{"compound": "trigonal AlGeP", "space_group": "P3m1", "system": "Si-for-P substitution", "method": "a hydrogen-like model (on r2SCAN's band mass)", "remark": "a hydrogen-like estimate", "min(ET − EV, EC − ET) for the deepest defect level [eV]": 0.04, "dopant acceptor level above the VBM [eV]": 0.04}
{"compound": "monoclinic AsTeSe", "space_group": "C2/m", "system": "interstitial H atom", "method": "r2SCAN+rVV10, against HSE06's band edges", "min(ET − EV, EC − ET) for the deepest defect level [eV]": 0.11, "donor level below the CBM [eV]": 0.55, "acceptor charge transition level referenced to the VBM [eV]": 0.11, "formation energy of interstitial H⁺ with the Fermi level at the valence band maximum [eV]": 1.19}
{"compound": "orthorhombic CuHg2Be2GaTe6", "space_group": "P2221", "system": "interstitial H atom", "method": "r2SCAN+rVV10, against HSE06's band edges", "min(ET − EV, EC − ET) for the deepest defect level [eV]": 0.70, "donor level below the CBM [eV]": 0.78, "acceptor charge transition level referenced to the VBM [eV]": 0.70, "formation energy of interstitial H⁺ with the Fermi level at the valence band maximum [eV]": 1.21}
{"compound": "monoclinic Mg3Be4Te7", "space_group": "C2", "system": "Li-for-Be substitution", "method": "r2SCAN, against HSE06's band edges", "min(ET − EV, EC − ET) for the deepest defect level [eV]": 0.40, "dopant acceptor level above the VBM [eV]": 0.40}
{"compound": "enargite-type copper selenophosphate", "system": "As-for-Se substitution", "method": "r2SCAN, against HSE06's band edges", "min(ET − EV, EC − ET) for the deepest defect level [eV]": 0.18, "acceptor charge transition level referenced to the VBM [eV]": 0.18, "classical capture barrier height in the configuration coordinate diagram [eV]": 2.25, "acceptor-related emission peak energy [eV]": 0.81}
{"compound": "triclinic Zn2Be8PoTe9", "space_group": "P1", "system": "interstitial H atom", "method": "r2SCAN+rVV10, against HSE06's band edges", "min(ET − EV, EC − ET) for the deepest defect level [eV]": 0.80, "donor level below the CBM [eV]": 1.79, "acceptor charge transition level referenced to the VBM [eV]": 0.80, "formation energy of interstitial H⁺ with the Fermi level at the valence band maximum [eV]": 1.41}
{"compound": "MgB2C2", "space_group": "Cmce", "system": "Be on B's site", "method": "r2SCAN, against HSE06's band edges", "min(ET − EV, EC − ET) for the deepest defect level [eV]": 0.33, "dopant acceptor level above the VBM [eV]": 0.33}
{"compound": "orthorhombic Cu3TaSe2S2", "space_group": "Pmn21", "system": "Hf-for-Ta substitution", "method": "a hydrogen-like model (on r2SCAN's band mass)", "remark": "a hydrogen-like estimate", "min(ET − EV, EC − ET) for the deepest defect level [eV]": 0.05, "dopant acceptor level above the VBM [eV]": 0.05}